Task: estimate the PBEsol result for the (110) surface of chalcopyrite CuGaSe2 [I-42d] (4.0 Å film).
Answer: valence band maximum below the vacuum level 5.61 eV

Task: estimate the PBEsol result for a (11-20)-oriented surface of CuNiRu2 [R-3m, no. 166] (film thickness 7.8 Å).
Answer: average nearest-neighbour interatomic distance 2.474 Å, film thickness (nucleus to nucleus) 6.333 Å and shortest interatomic distance 2.427 Å

Task: estimate the HSEsol result for the (11-20) surface of 2H-AgCoO2 [P63/mmc] (7.2 Å film).
Answer: conduction band minimum below the vacuum level 4.05 eV

Q: What does LDA give for an arsenic substitutional on carbon (next to 3 Si) in GeSiC2 [P3m1, no. 156] (1 out of 18) (remark: doubtful: it relaxed to a cell whose proportions differ from the given one's by over 8%)?
A: The ΔE_sub is 1.72 eV.